| crystal | space group | system | method | remark | result |
|---|---|---|---|---|---|
| aqueous cleavage of the Ge-O bond of Ge(GeH3)3-OH (a cluster model of germanium) by HF with H3O⁺ | - | 3 additional explicit water molecules, 1 M preassociated etchant, associative pathway | LC-ωPBE-D3(BJ)/SMD//B3LYP-D4 | this method missed its lab check | relative Gibbs energy of the pre-reactive complex (25 °C, separated reactants as zero) 2.7 kJ mol⁻¹; G_rel of the Ge–F bond-forming, H-transfer transition state TS1 (25 °C, zero at separated reactants) 15.5 kJ mol⁻¹; Gibbs free energy of the intermediate (adduct) relative to the separated reactants at 25 °C 9.8 kJ mol⁻¹; ΔG(TS2, Ge–O cleavage + H transfer) vs. separated reactants at 25 °C 10.1 kJ mol⁻¹; free energy of the product complex with respect to the isolated reactants at 25 °C -4.3 kJ mol⁻¹ |
| ClF3 adsorbed on bare anatase TiO2(101) | - | coverage 0.86 per nm², intact | RPBE-D3//r2SCAN+rVV10 | not checked against measurements; at best metastable, as a reacted form is lower in r2SCAN+rVV10 | adsorption energy E_ads (negative = exothermic) -0.71 eV |
| In2O3 with an amorphous structure | - | O atom (bonded to 3 In; 3.62 Å from the defect) at an O vacancy holding one H (charge -1; as H on metal; the missing O was bonded to 3 In; nearest metals In at 1.8 Å, In at 1.9 Å, In at 2.2 Å, In at 3.5 Å and In at 3.5 Å) | HSE06 on r2SCAN geometries | such values missed their lab check; a learned potential made the glass; it may ionize in a larger cell; metals trap two of the electrons, and in HSE06 such forms are almost never as stable as charge +1; the sign means little, as η is near 1 | nuclear quadrupole coupling constant C_Q of ¹⁷O 4.46 MHz |
| HfIr3 | Pm-3m | r2SCAN structure | HSE06 + Boltzmann transport with a constant mean free path | the same calculation in r2SCAN missed its lab check | initial slope dρ_H/dB of the ordinary Hall resistivity at 295 K (negative if electron-like) 2.31 ×10⁻¹⁰ m³/C |
| PdSi | Pnma | randomly distributed substitutional Pd on Si sites, 12% of Si sites, equivalent to 6.2 per 100 total lattice sites, no thermal vibrations, isotropic average | LDA + Kubo-Greenwood on PBEsol geometries | not checked against measurements; a cell changed shape, which a film might not allow | residual resistivity ρ0 95.5 μΩ-cm; ratio of residual resistivity ρ0 to defect content 15 μΩ cm per % of sites |
| amorphous SiO2 with 4.1 OH per nm², carrying the product of O-H* + Mo(C6H6)2 → O-Mo(C6H6)(C6H6·H)* | - | reaction Mo(C6H6)(C6H6·H)* + H2 → MoH(C6H6)* + C6H6·H2, lateral cell area 1.45 nm², under 10 Pa of gas | transition-state theory on rev-vdW-DF2//r2SCAN+rVV10 | not checked against measurements; a lower path may exist; one patch of a glass that a learned potential made; the precursor's own reaction is doubtful; the saddle covers only part of the step; the slab has a lower form | lg(r_net / s⁻¹) per site, competing pathways excluded, T = 150 °C -12.7; lg(r_net / s⁻¹) per site, competing pathways excluded, T = 250 °C -8.8; lg(r_net / s⁻¹) per site, competing pathways excluded, T = 350 °C -6.2; lg(r_net / s⁻¹) per site, competing pathways excluded, T = 450 °C -4.4 |
| amorphous InZnO_x (In/Zn = 5/1) | - | O atom (neighbours In at 2.18 Å (which has 5 O), In at 2.19 Å (6 O), In at 2.25 Å (5 O), In at 2.42 Å (6 O); 3.49 Å from the defect) at an O vacancy (charge +1; the missing O was bonded to 1 In and 2 Zn; nearest metals Zn at 1.8 Å, In at 2.0 Å, Zn at 2.3 Å, In at 3.1 Å and In at 3.6 Å) | r2SCAN | not checked against measurements; a learned potential made the glass; it may ionize in a larger cell; this form is never the stable one in HSE06 | A_iso(¹⁷O) -35.2 MHz; principal ¹⁷O HFCC (smallest in magnitude) -25.6 MHz; principal value of A(¹⁷O) with the second-largest magnitude -25.7 MHz; largest-magnitude ¹⁷O A-tensor principal component -54.2 MHz |
| β-Ga2O3:B (C2/m) with [B] = 3.2×10²¹ cm⁻³ (8.33% of the Ga sites) | - | neutral dopant in a periodic supercell, site coordinated by 4 O, undoped r2SCAN lattice parameters, without SOC | HSE06 on r2SCAN geometries | not checked against measurements | doped-to-undoped conduction band velocity ratio at the filling level for one electron per dopant, corrected for supercell band folding 0.97; spectral weight retained by the unfolded CB at the energy that one electron per dopant would fill it to 89 %; projection of the conduction band onto B atoms at the Fermi energy for one electron per dopant atom 1.0 %; projection of the pristine host conduction band onto the atom the dopant replaces, at the Fermi energy assuming one electron per dopant 3.6 % |
| amorphous InGaO_x (In/Ga = 1/2) | - | O atom (bonded to 3 Ga at 1.82 to 1.96 Å), undefected host, quenched structure no. 2 | r2SCAN with semicore states | such values missed their lab check; a learned potential made the glass | nuclear quadrupole coupling constant C_Q of ¹⁷O 6.28 MHz |
| interstitial Ni atom in amorphous hydrogenated silicon carbonitride, a-SiCN:H, containing 39 at.% H | - | cell average, taking the minimum-energy configuration from each cell | r2SCAN+rVV10 on r2SCAN geometries | not checked against measurements; the glass is a bond-switching model | trap level Et − Ev (+2/+1) 0.25 eV; trap level Et − Ev (+1/0) 1.15 eV; trap level Et − Ev (0/-1) 2.60 eV |
| MoO(NH)(OH)Cl2* dissociation to Mo(NH)(OH)Cl2* and O* on the Mo/N termination of β-Mo2N(001) | - | - | RPBE//rev-vdW-DF2 | this method puts whole depositions too far uphill; the program warned about an electronic state | ΔE_rxn (species adsorbed separately) 0.12 eV |
| pristine Ru(0001) | - | reaction [C5HF6O2]* + RuO4 → [C5HF6O2]O2RuO2* at a full inhibitor layer of hexafluoroacetylacetone (enol) (bound by Hhfac → C5HO2F6* + ½ H2; 2.5 per nm²), lateral cell area 1.57 nm², under 10 Pa of gas | transition-state theory on r2SCAN+rVV10 | not checked against measurements; with estimated vibrations | lg(A/s⁻¹) for the forward reaction of the adsorbed reactant, T = 250 °C 11.4; decadic logarithm of the rate coefficient in s⁻¹ for reaction out of the adsorbed state at 250 °C 3.4 |
| the gas-phase reaction SnEt2 → SnEt + Et | - | - | a collision-limit estimate on ωB97M-V//PBE0-D3(BJ) | not checked against measurements | log10 of an upper bound on the high-pressure rate constant in s⁻¹ at 200 °C -3.7; log10 of an upper bound on the high-pressure rate constant in s⁻¹ at 300 °C 0.4; log10 of an upper bound on the high-pressure rate constant in s⁻¹ at 400 °C 3.3 |
| a shorted capacitor of tetragonal (P4mm) PbTiO3 (001) between Pt(001) electrodes | - | 21 cation planes thick, ending in TiO2, fcc Pt strained to fit the film, abrupt single-domain model, at the interface that the polarization points away from | r2SCAN+rVV10 | not checked against measurements | O(film)–Pt(electrode) contacts per unit interface area 13.3 per nm²; minimum d(O–Pt) across the interface (film O, electrode Pt) 2.07 angstrom; interatomic distance averaged over O(film)···Pt(electrode) contacts 2.07 angstrom; Ti(film)–Pt(electrode) contacts per unit interface area 26.6 per nm²; minimum d(Ti–Pt) across the interface (film Ti, electrode Pt) 3.05 angstrom; interatomic distance averaged over Ti(film)···Pt(electrode) contacts 3.05 angstrom |
| single Fe atom on free-standing graphene with a mono-H-terminated divacancy (4 rim atoms, one H each) | - | - | HSE06+rVV10 on r2SCAN+rVV10 geometries | the same calculation in r2SCAN+rVV10 missed its lab check | binding energy at the most stable site, relative to the free atom (positive = bound) 0.54 eV; ETS (through-sheet penetration, free atom = 0) 0.18 eV; energy at the most stable site relative to an adatom on the pristine sheet -0.40 eV; transition-state energy of through-layer migration, adatom on the pristine layer as reference 0.32 eV |
| amorphous InGaZnO4 generated with a cooling rate of 3 K/ps | - | In atom (neighbours O at 2.00, 2.05 and 2.27 Å; H at 1.81 Å; nearest metal Zn at 3.25 Å; 1.81 Å from the defect) at an O vacancy holding two H (charge 0; as two H on metals; the missing O was bonded to 2 In and 1 Zn; nearest metals In at 2.0 Å, In at 2.1 Å, Zn at 2.2 Å, Ga at 2.9 Å and Zn at 3.3 Å) | r2SCAN | such values missed their lab check, which had only other elements; a learned potential made the glass; the sign means little, as η is near 1 | indium-115 quadrupolar coupling C_Q -355 MHz; quadrupolar asymmetry 0.92 |
| amorphous InZnO_x (In/Zn = 1/1) | - | In atom (bonded to 6 O; 2.47 Å from the defect) at interstitial H (charge -1; as a hydroxyl; nearest metals Zn at 2.3 Å, In at 2.5 Å, In at 2.6 Å, In at 2.8 Å and In at 2.8 Å) | HSE06 on r2SCAN geometries | such values missed their lab check, which had only other elements; a learned potential made the glass; metals trap two of the electrons, and in HSE06 such forms are almost never as stable as charge +1; includes a lasting rearrangement of the glass; the sign means little, as η is near 1 | indium-115 quadrupolar coupling C_Q 166 MHz |
| the reaction Ti(N(CH3)2)2Cl2* + Al* → Ti(N(CH3)2)2Cl* + AlCl* on Al-terminated Al3Ti(110) | - | - | RPBE//rev-vdW-DF2 | this method puts whole depositions too far uphill | ΔE_rxn (species adsorbed separately) -0.48 eV |
| α-Ga2O3 | R-3c | interstitial Li, charge +1, no free-carrier scattering, 1e20 defects/cm³, averaged over directions | r2SCAN + T-matrix and Boltzmann transport | this method missed its lab check on dopants that give free carriers; the defect's scattering is probably a little low | κL (300 K, boundary MFP 20 nm) 5.62 W/mK; κL (300 K, boundary MFP 100 nm) 8.66 W/mK; κL (300 K, boundary MFP 1000 nm) 12.8 W/mK |
| gas-phase oxidative addition Ru(C2H5)Cp(CO) + H2 → RuH2(C2H5)Cp(CO) | - | - | PW6B95-D3(BJ) on a saddle from the learned potential OrbMol-v2 | not checked against measurements; DFT didn't confirm this saddle | electronic energy of the transition state for step 2 of 2 on the singlet pathway relative to the separated reactants -43.0 kJ mol⁻¹ |
| single P atom on a freestanding h-BN monolayer with one B vacancy | - | - | transition-state theory on RPBE-D3(0) on r2SCAN+rVV10 geometries | not checked against measurements; only between two bound sites, not for getting free; leaving the opening costs more; rough, by a factor of ten or more; no tunnelling | log10 of the hopping rate in 1/s over the barrier through the sheet, from the landing position at 25 °C -61.2; log10 of the hopping rate in 1/s over the barrier through the sheet, from the landing position at 400 °C -19.9 |
| wurtzite AlN | P6_3mc | Sn on the Al site (Sn_{Al}), charge state -1 | r2SCAN | - | N Bader charge averaged over 3 atoms located 4.8 Å from the center of the defect -2.39 e |
| oxygen vacancy in amorphous indium–gallium–zinc oxide (In:Ga:Zn atomic ratio 3:1:1) | - | sample #6, 168 atoms | DD-PBE0 + transition-state theory with r2SCAN prefactors | a learned potential made the glass; not checked against measurements | log10 of the effective defect diffusivity in cm²/s at 300 °C, Fermi level at the conduction band minimum, including trapping at charge 0 -15.2; log10 of the effective defect diffusivity in cm²/s at 400 °C, Fermi level at the conduction band minimum, including trapping at charge 0 -12.9 |
| Al7BN8 | Cm | As on the B site (As_{B}), atomically ordered alloy | r2SCAN with HSE06 band edges | the host's gap may be too narrow | trap level Et − Ev (+2/0) 2.67 eV; trap depth Ec − Et (+2/0) 2.42 eV; trap level Et − Ev (0/-2) 3.97 eV; trap depth Ec − Et (0/-2) 1.11 eV |
| bare (-111)-oriented monoclinic HfO2 surface | - | one impact of a neutral 15 eV Ar atom, incident along the normal, on a line that passes 0.80 Å from O 1.2 Å below the top and 1.59 Å from Hf 1.2 Å below the top, slab at 0 K | r2SCAN molecular dynamics | the total energy wasn't well conserved; one trajectory, not a mean | final kinetic energy of the remaining atoms after 255 fs 4.82 eV; ΔE_pot at end of run (255 fs) 5.42 eV; energy dissipated by the damping representing the surrounding solid by the end of the 255 fs run 2.26 eV |
| HNMe2 adsorbed on β-Si3N4(0001) with 6.0 F and 6.0 NH per nm² | - | molecular adsorbate, areal density 0.67 nm⁻² | r2SCAN+rVV10 | - | Bader charge on the adsorbate (net, positive for electron loss) 0.06 e; adsorption-induced vacuum level shift -0.34 eV |
| Sn in place of one Ni atom 1.7 Å below the Ni/Si-terminated NiSi(111) surface | - | axes b < a < c, Sn relaxes off the site | rev-vdW-DF2 | this method missed its lab check on pure metals; metastable, as the impurity lies over 1 eV lower away from the site; reference state: metastable, as a structure with a displaced host atom lies over 1 eV lower | seg. energy (ref. like site at depth 4.0 Å, negative favors this site) -1.20 eV |
| Hf-doped wurtzite ZnO with Hf on 2.08% of cation sites and charge-compensating vacancies on 2.08% of cation sites | - | zero stress, single Zn46HfO48 SQS, monodomain state | LDA | the same calculation in r2SCAN+rVV10 missed its lab check | d33 piezoelectric coefficient 14.6 pm/V; d31 piezoelectric coefficient -6.6 pm/V; d15 piezoelectric coefficient -13.6 pm/V; thin-film piezoelectric coefficient d33,f along c, substrate-clamped 7.42 pm/V |
| gaseous B(AsH3)⁺ | - | cation of: (arsine)boron | ωB97M-V//ωB97X-D3(BJ) | - | ground-state 2S + 1 value 1 |
| H/Si0.5Ge0.5(100)-(2×1) at a coverage of 1 H per dimer atom | - | recoil ejection of GeH from the surface, kick along the outward normal to the group GeH as a whole, which has 1 Ge-Ge and 2 Ge-Si bonds to the surface and whose Ge lies 1.46 Å below the highest atom, 1.22 nm² cell at 0 K, one trajectory after a recoil of 9.53 eV | r2SCAN molecular dynamics | - | force on the GeH group directed back towards the surface at 112.58 fs 0.70 eV/Å; force on the GeH group directed back towards the surface at 140.42 fs 0.83 eV/Å; force on the GeH group directed back towards the surface at 174.02 fs 0.64 eV/Å |
| 4H-SiC | P6_3mc | carbon divacancy (V_{C}–V_{C}), both on k sites of C, spin moment 1 μB in charge state -1 and 0 μB in charge state -2 | DD-r2SCAN | such barriers missed their lab check, and real ones can be far lower | classical electron-capture energy barrier from the crossing of the configuration-coordinate curves, initial charge -1 0.01 eV; Eb (Marcus), electron capture, q = -1 0.00 eV |
| one Sb atom on free-standing graphene with a divacancy | - | - | rev-vdW-DF2 on r2SCAN+rVV10 geometries | the same calculation in r2SCAN+rVV10 missed its lab check | binding energy at the most stable site, relative to the free atom (positive = bound) 3.83 eV; ETS (through-sheet penetration, free atom = 0) -2.76 eV; energy at the most stable site relative to an adatom on the pristine sheet -3.65 eV; transition-state energy of through-layer migration, adatom on the pristine layer as reference -2.58 eV |